- europium cadmium arsenide (EuCd2As2) (P-3m1): r²SCAN density of states within about 0.4 eV of the Fermi level 0.301 states/eV per atom, spin polarisation near the Fermi level 79.28 %, largest spin moment on one atom 6.833 μB
- scandium silver germanide (ScAgGe) (P31m), neutral silver-on-germanium antisite defect (next to 3 Ag and 6 Sc), 27-atom simulation cell: rev-vdW-DF2 density of states within about 0.4 eV of the Fermi level 0.417 states/eV per atom